Simulation summary

clean Ru(0001), reaction CoCp2 → C10H9Co* + H* (by C-H scission; CoCp2 = bis(cyclopentadienyl)cobalt) at a full inhibitor layer of bis(dimethylamino)dimethylsilane (bound by SiMe2(NMe2)2 → SiC6H17N2* + ½ H2; 1.9 per nm²), less one molecule per cell,, surface cell area 1.57 nm², p = 10 Pa by transition-state theory on rev-vdW-DF2//r2SCAN+rVV10 (remark: not checked against measurements; with estimated vibrations) -> Ea(from adsorbed state, 250 °C) in the Arrhenius rate law 0.15 eV, log10(k/s⁻¹) from the adsorbed state at 250 °C 11.6, log10 kr (reverse reaction, kr in s⁻¹) at 250 °C 5.9, log10 γ (γ = reaction probability per collision) at 250 °C 0.0
clean Rh(111), reaction HfCl4 → HfCl4* (between the inhibitors) at a full inhibitor layer of (dimethylamino)trimethylsilane (bound by SiMe3(NMe2) → SiC5H14N* + ½ H2; 2.0 per nm²), surface cell area 0.99 nm², p = 10 Pa by transition-state theory on optB88-vdW//r2SCAN+rVV10 (remark: not checked against measurements; from a constrained structure, not a true saddle; its electronic state is in doubt; r2SCAN+rVV10's magnetism here may be an artefact; the inhibitors move aside, over an unknown barrier; the top may be a constrained point on the way into the layer; with estimated vibrations) -> Ea(from adsorbed state, 250 °C) in the Arrhenius rate law 0.79 eV, log10(k/s⁻¹) from the adsorbed state at 250 °C 4.9, log10 kr (reverse reaction, kr in s⁻¹) at 250 °C -0.2, log10 γ (γ = reaction probability per collision) at 250 °C -4.6
(101)-oriented α-cristobalite SiO2 with single ≡Si–OH groups at a surface concentration of 4.9 nm⁻², reaction O-H* + HfCl4 → O-HfCl3* + HCl at a full inhibitor layer of (dimethylamino)trimethylsilane (bound by SiMe3(NMe2) + H* → SiC3H9* + C2H7N; 2.5 per nm²), less one molecule per cell,, surface cell area 1.63 nm², p = 10 Pa by transition-state theory on optB88-vdW//r2SCAN+rVV10 (remark: not checked against measurements; from a constrained structure, not a true saddle; with estimated vibrations) -> Ea(from adsorbed state, 250 °C) in the Arrhenius rate law 0.62 eV, log10(k/s⁻¹) from the adsorbed state at 250 °C 7.1, log10 γ (γ = reaction probability per collision) at 250 °C -0.1
amorphous HfO2 surface bearing 6.7 OH groups per nm², reaction O-H* + HfCpCl3 → O-Hf(C5H5)Cl2* + HCl (HfCpCl3 = trichloro(cyclopentadienyl)hafnium) at a full inhibitor layer of bis(dimethylamino)dimethylsilane (bound by SiMe2(NMe2)2 + H* → SiC4H12N* + C2H7N; 1.7 per nm²), surface cell area 1.19 nm², p = 10 Pa by transition-state theory on r2SCAN+rVV10 (remark: not checked against measurements; from a constrained structure, not a true saddle; one patch of a glass that a learned potential made; the top may be a constrained point on the way into the layer; with estimated vibrations) -> Ea(from adsorbed state, 250 °C) in the Arrhenius rate law 0.24 eV, log10 of the frequency factor for reaction of the adsorbed molecule in s⁻¹ at 250 °C 12.0
clean W(110), reaction Si(OH)(OtBu)3 → Si(OtBu)3* + OH* (Si(OH)(OtBu)3 = tris(tert-butoxy)(hydroxy)silane) at a full inhibitor layer of butanethiol (bound by BuSH → C4H9S* + ½ H2; 6.1 per nm²), surface cell area 1.48 nm², p = 10 Pa by transition-state theory on r2SCAN+rVV10 (remark: not checked against measurements; a surface atom is drawn up, over an unknown barrier; from a constrained structure, not a true saddle; its electronic state is in doubt; with estimated vibrations) -> Ea(from adsorbed state, 250 °C) in the Arrhenius rate law 10.03 eV, log10 of the frequency factor for reaction of the adsorbed molecule in s⁻¹ at 250 °C 11.5, log10(k/s⁻¹) from the adsorbed state at 250 °C -85.1, log10 γ (γ = reaction probability per collision) at 250 °C -99.8
pristine TiN(100), reaction Ru(EtCp)2 → C14H17Ru* + H* (by C-H scission, on the surface's metal atoms; Ru(EtCp)2 = bis(ethylcyclopentadienyl)ruthenium) at a full inhibitor layer of methanesulfonic acid (bound by MeSO3H → CH3SO3* + ½ H2; 5.6 per nm²), surface cell area 1.78 nm², p = 10 Pa by transition-state theory on rev-vdW-DF2//r2SCAN+rVV10 (remark: not checked against measurements; a surface atom is drawn up, over an unknown barrier; from a constrained structure, not a true saddle; its electronic state is in doubt; with estimated vibrations) -> Ea(from adsorbed state, 250 °C) in the Arrhenius rate law 6.68 eV, log10(k/s⁻¹) from the adsorbed state at 250 °C -50.8, log10 γ (γ = reaction probability per collision) at 250 °C -64.4
a-Si3N4 surface bearing 4.3 NH2 groups and 4.3 NH groups per nm², reaction [C8H17O3P]H* + Hf(NMe2)4 → [C8H17O3P]Hf(NMe2)3* + HNMe2 (Hf(NMe2)4 = tetrakis(dimethylamido)hafnium) at a full inhibitor layer of octylphosphonic acid (bound by OctPO3H2 + NH2* → PC8H18O3* + NH3; 4.3 per nm²), less one molecule per cell,, surface cell area 1.16 nm², p = 10 Pa by transition-state theory on ωB97M-V//r2SCAN+rVV10 (remark: not checked against measurements; from a constrained structure, not a true saddle; its edge-sharing tetrahedra may be unusually reactive; one patch of a glass that a learned potential made; the reference layer relaxed to a lower form; the slab has a lower form; with estimated vibrations) -> Ea(from adsorbed state, 250 °C) in the Arrhenius rate law 0.97 eV, log10(k/s⁻¹) from the adsorbed state at 250 °C -0.8, log10 kr (reverse reaction, kr in s⁻¹) at 250 °C 1.7, log10 γ (γ = reaction probability per collision) at 250 °C -13.6
Ru(0001) surface covered by disordered RuO2 with 3.8 OH/nm² (Ru native-oxide model), reaction O-H* + Hf(NMe2)4 → O-Hf(NMe2)3* + HNMe2 (Hf(NMe2)4 = tetrakis(dimethylamido)hafnium) at a full inhibitor layer of pyridine (bound by pyridine → pyridine*; 1.9 per nm²), surface cell area 1.57 nm², p = 10 Pa by transition-state theory on r2SCAN+rVV10 (remark: not checked against measurements; one patch of a glass that a learned potential made; the reference layer relaxed to a lower form; with estimated vibrations) -> Ea(from adsorbed state, 250 °C) in the Arrhenius rate law 0.02 eV, log10 of the frequency factor for reaction of the adsorbed molecule in s⁻¹ at 250 °C 13.1, log10(k/s⁻¹) from the adsorbed state at 250 °C 12.9, log10 kr (reverse reaction, kr in s⁻¹) at 250 °C 4.8, log10 γ (γ = reaction probability per collision) at 250 °C 0.0
clean Mo(110), reaction Si(OH)(OtBu)3 → Si(OtBu)3* + OH* (Si(OH)(OtBu)3 = tris(tert-butoxy)(hydroxy)silane) at a full inhibitor layer of (dimethylamino)trimethylsilane (bound by SiMe3(NMe2) → SiC5H14N* + ½ H2; 2.0 per nm²), surface cell area 1.54 nm², p = 10 Pa by transition-state theory on rev-vdW-DF2//r2SCAN+rVV10 (remark: not checked against measurements; from a constrained structure, not a true saddle; the inhibitors move aside, over an unknown barrier; with estimated vibrations) -> Ea(from adsorbed state, 250 °C) in the Arrhenius rate law 1.63 eV, log10(k/s⁻¹) from the adsorbed state at 250 °C -3.6, log10 γ (γ = reaction probability per collision) at 250 °C -18.0
amorphous WO3 with an OH density of 4.1 nm⁻², as a model of native W oxide, reaction O-H* + MoO2Cl2 → O-MoO2Cl* + HCl at a full inhibitor layer of 3-hexyne (bound by hexyne + H* → C6H11*; 2.7 per nm²), surface cell area 1.46 nm², p = 10 Pa by transition-state theory on rev-vdW-DF2//r2SCAN+rVV10 (remark: not checked against measurements; from a constrained structure, not a true saddle; one patch of a glass that a learned potential made; with estimated vibrations) -> Ea(from adsorbed state, 400 °C) in the Arrhenius rate law 1.64 eV, log10(k/s⁻¹) from the adsorbed state at 400 °C -0.5, log10 kr (reverse reaction, kr in s⁻¹) at 400 °C 8.3, log10 γ (γ = reaction probability per collision) at 400 °C -14.7
clean Cu(111), reaction [C4H9S]* + TiI4 → I* + [C4H9S]TiI3 at a full inhibitor layer of butanethiol (bound by BuSH → C4H9S* + ½ H2; 6.1 per nm²), less one molecule per cell,, surface cell area 1.48 nm², p = 10 Pa by transition-state theory on r2SCAN+rVV10 (remark: not checked against measurements; from a constrained structure, not a true saddle; the top may be a constrained point on the way into the layer; with estimated vibrations) -> Ea(from adsorbed state, 400 °C) in the Arrhenius rate law 1.55 eV, log10 of the frequency factor for reaction of the adsorbed molecule in s⁻¹ at 400 °C 13.1, log10(k/s⁻¹) from the adsorbed state at 400 °C 1.5, log10 kr (reverse reaction, kr in s⁻¹) at 400 °C 1.9, log10 γ (γ = reaction probability per collision) at 400 °C -9.9
amorphous MoO3 surface bearing 4.1 OH groups per square nanometer, a model of the native oxide on Mo metal, reaction O-H* + HfCl4 → O-HfCl3* + HCl at a full inhibitor layer of pyridine (bound by pyridine → C5H4N* + H*; 2.0 per nm²), surface cell area 1.46 nm², p = 10 Pa by transition-state theory on rev-vdW-DF2//r2SCAN+rVV10 (remark: not checked against measurements; from a constrained structure, not a true saddle; its electronic state is in doubt; one patch of a glass that a learned potential made; with estimated vibrations) -> Ea(from adsorbed state, 250 °C) in the Arrhenius rate law 0.76 eV, log10(k/s⁻¹) from the adsorbed state at 250 °C 5.8
pristine NiAl(110), reaction [C4H9S]* + Hf(NMe2)4 → NMe2* + [C4H9S]Hf(NMe2)3 (Hf(NMe2)4 = tetrakis(dimethylamido)hafnium) at a full inhibitor layer of butanethiol (bound by BuSH → C4H9S* + ½ H2; 6.5 per nm²), surface cell area 0.92 nm², p = 10 Pa by transition-state theory on optB88-vdW//r2SCAN+rVV10 (remark: not checked against measurements; a higher saddle may lie on the way; a surface atom is drawn up, over an unknown barrier; an inhibitor lifts off the surface, over an unknown barrier; crowded by its periodic images; from a constrained structure, not a true saddle; includes a rearrangement of the surface; the products lie above the transition state; the top may be a constrained point on the way into the layer; with estimated vibrations) -> Ea(from adsorbed state, 250 °C) in the Arrhenius rate law 1.73 eV, log10(k/s⁻¹) from the adsorbed state at 250 °C -8.2
Si(100)-(2×1), with one NH2 and one H on each dimer, and every NH2 on the same side of the row, reaction Mo(CO)6 → Mo(CO)5* + CO, 1.18 nm² cell, gas at 10 Pa by transition-state theory on rev-vdW-DF2//r2SCAN+rVV10 (remark: this method missed its lab check on sticking probabilities) -> Ea(from adsorbed state, 250 °C) in the Arrhenius rate law 1.29 eV, log10(k/s⁻¹) from the adsorbed state at 250 °C 0.5, log10 kr (reverse reaction, kr in s⁻¹) at 250 °C 5.6, log10 γ (γ = reaction probability per collision) at 250 °C -13.6
amorphous Al2O3 with 7.2 OH per nm², carrying the product of O-H* + Ru(acac)2(CO)2 → O-Ru(acac)(CO)2* + Hacac, reaction Ru(acac)(CO)2* + H2 → RuH(CO)2* + Hacac, surface cell area 2.22 nm², p = 10 Pa by transition-state theory on r2SCAN+rVV10 (remark: not checked against measurements; one patch of a glass that a learned potential made; the slab has a lower form) -> Ea(from adsorbed state, 250 °C) in the Arrhenius rate law 0.93 eV, log10 of the frequency factor for reaction of the adsorbed molecule in s⁻¹ at 250 °C 12.8, log10(k/s⁻¹) from the adsorbed state at 250 °C 3.9, log10 kr (reverse reaction, kr in s⁻¹) at 250 °C 6.1, −kB d ln k_des/d(1/T) of the gaseous product at 250 °C 0.88 eV, log10 of the product desorption prefactor in s⁻¹ (250 °C) 18.5
Si0.5Ge0.5(100) with OH on each dimer's Si and H on its Ge, on alternate sides of the row, reaction O-H* + Ru(EtCp)2 → O-Ru(EtCp)* + EtCpH (Ru(EtCp)2 = bis(ethylcyclopentadienyl)ruthenium), surface cell area 1.22 nm², p = 10 Pa by transition-state theory on optB88-vdW//r2SCAN+rVV10 (remark: r2SCAN+rVV10 missed its lab check on sticking probabilities; one random arrangement of the alloy) -> Ea(from adsorbed state, 250 °C) in the Arrhenius rate law 1.81 eV, log10(k/s⁻¹) from the adsorbed state at 250 °C -5.9, log10 kr (reverse reaction, kr in s⁻¹) at 250 °C 7.1, log10 γ (γ = reaction probability per collision) at 250 °C -13.4